First-principles data

Compound & Space group & Case & Theory & Result \\
\hline
HfZrO4 & I41/a & - & PBEsol & E$_{f}$ -3.59 eV/atom \\
SnSc$_{2}$O$_{5}$ & Cmcm, No. 63 & (001) facet, 10.4 Å thick film & rigid-ion Morse (force field) & γ$_{surf}$ 1.38 J/m^2 \\